Simulation summary

Formula & Symmetry & System & Theory & Remark & Substitutional energy [eV] \\
\hline
Cu3Au-type NbIr3 & - & substitutional Cu impurity at the Nb site, 1/8 substitution & DFT (PBEsol) & - & 3.20 \\
ordered Pb2SnS1.5Se1.5 & P1 & substitutional Tl impurity at the Pb site (site 4 of 4), 1/8 substitution & PET-OMAD-S (machine-learned potential) & - & 0.36 \\
orthorhombic CaZrO3 & - & substitutional Ta impurity at the Ca site, 1/8 substitution & r2SCAN meta-GGA & - & 5.92 \\
Sc3Zr & C2/m & Lu substituting for Sc (site 1 of 3), 1 in 24 & r2SCAN+SOC & doubtful: it includes the strain energy of another functional's geometry & 0.07 \\
ordered Cd0.375Hg0.625Te & Cm & substitutional P impurity at the Te site (site 6 of 8), 1/16 substitution & DFT-LDA & doubtful: it includes the strain energy of another functional's geometry & 0.96 \\
Cd2Zn5S7 & R3m & substitutional I impurity at the S site (site 5 of 7), 1/21 substitution & vdW-DF-C09 & doubtful: it includes the strain energy of another functional's geometry & 2.19 \\
MgLa2Sn8 & Cmmm & Sb substituting for Sn (site 2 of 3), 1 in 24 & DFT (PBEsol) & - & -0.06 \\
Mg2Ir5B2As & P4/mbm & substitutional Ga impurity at the B site, 1/12 substitution & rev-vdW-DF2 & doubtful: it includes the strain energy of another functional's geometry & 1.65 \\
W3VS6Se2 & Imm2 & substitutional As impurity at the S site (next to 3 W), 1/12 substitution & rVV10 & - & 2.24 \\
delafossite AgAlO2 & R-3m & substitutional Se impurity at the O site, 1/26 substitution & HSE06 hybrid DFT & doubtful: it includes the strain energy of another functional's geometry & 4.94 \\
fergusonite LaNbO4 & C2/c & Y substituting for La, 1 in 4 & BEEF-vdW & doubtful: it includes the strain energy of another functional's geometry & 0.11 \\
ordered Ga0.5Al0.5N & R3m & substitutional C impurity at the N site (next to 1 Al and 3 Ga), 1/16 substitution & r2SCAN meta-GGA & - & 3.96 \\
W2TiSiC4 & P3m1 & N substituting for C (next to 4 W), 1 in 16 & PET-MAD-S 1.6 (machine-learned potential) & - & -0.87 \\
TlCuHfS3 & Cmcm & substitutional Ta impurity at the Hf site, 1/6 substitution & BEEF-vdW & doubtful: it includes the strain energy of another functional's geometry & 2.58 \\
MgAg2GeS4 & Pmn21 & Sn substituting for Ge, 1 in 4 & DFT-LDA & doubtful: it includes the strain energy of another functional's geometry & 0.01 \\
Sn6Ge5Si & P3m1 & substitutional Ga impurity at the Ge site (site 2 of 5), 1/15 substitution & SCAN & doubtful: it includes the strain energy of another functional's geometry & -0.46 \\
ordered Hf0.5Ti0.5TaGe & I4mm & substitutional Nb impurity at the Ta site, 1/10 substitution & DFT (PBEsol) & - & -0.17 \\
HfNi2Si2 & I4/mmm & substitutional Pb impurity at the Hf site, 1/5 substitution & HSE06 hybrid DFT & - & 4.52 \\
TiCoSi & P31m & Rh substituting for Ti, 1 in 9 & HSE06 hybrid DFT & - & 0.36 \\
double perovskite NaLaFeWO6 & - & substitutional Ca impurity at the La site, 1/4 substitution & r2SCAN+rVV10 & doubtful: it includes the strain energy of another functional's geometry & 1.12 \\
K2MoO3S & P-1 & substitutional P impurity at the S site, 1/4 substitution & AM05 & doubtful: it includes the strain energy of another functional's geometry & 2.92 \\
BaWN3 & C2/m & substitutional O impurity at the N site (next to 1 N), 1/18 substitution & DFT (PBEsol) & - & -0.85 \\
1T-HfS2 & P-3m1 & Ga substituting for Hf, 1 in 9 & HSE06+D3(BJ) & - & 5.25 \\
In3P2Sb & Cm & Pb substituting for In (site 6 of 6), 1 in 18 & DFT-LDA & doubtful: it includes the strain energy of another functional's geometry & 0.94 \\